MoSeTe (P-6m2), +1.5% biaxial strain in the (0001) plane by GGA-PBEsol (remark: doubtful: the gap is so narrow that the bands may be inverted) => electron band mass 0.70 mₑ
InGaAl4N6 (Cm, monoclinic) by GGA-PBEsol => electron band mass 0.24 mₑ
SnSiGe2O8 (P-1, triclinic), +1% isotropic strain within the (001) plane by GGA-PBEsol => electron band mass 0.21 mₑ
Mo2WS5Se (P3m1) by PBE+D3(BJ) => electron band mass 0.58 mₑ
YBiO2Te (I4mm) by WC => electron band mass 0.17 mₑ
LiAgCS3 (Cc, monoclinic) by revPBE => electron band mass 0.87 mₑ
Mg3Y2As4 (P-43m), +1.5% biaxial strain in the (001) plane, other dimensions held by GGA-PBE => electron band mass 0.46 mₑ
SnLa2TiO6 (R-3) by DFT-LDA (remark: doubtful) => electron band mass 0.89 mₑ
PbZrO3 (P4mm, tetragonal), +2% isotropic strain within the (001) plane by GGA-PBEsol => electron band mass 0.34 mₑ
Mg2Zn5O7 (Cm) by GGA-PBE => electron band mass 0.21 mₑ
KLaHf2O6 (Amm2), at 4 GPa by GGA-PBEsol => electron band mass 0.57 mₑ
matlockite-type SrFBr (P4/nmm, tetragonal), -3% [110] uniaxial strain, lateral dimensions fixed by GGA-PBE => electron band mass 0.41 mₑ